First-principles data

Compound & Space group & System & Functional & Result \\
\hline
(11-20)-oriented PtPd$_{5}$ surface & P-6m2, No. 187 & d$_{slab}$ = 5.4 Å & r²SCAN+SOC & vacuum work function 5.09 eV \\
Sc4CSe2S & Cmmm & - & WC & average DOS within approximately ±0.4 eV of the Fermi level 0.369 states/eV per atom \\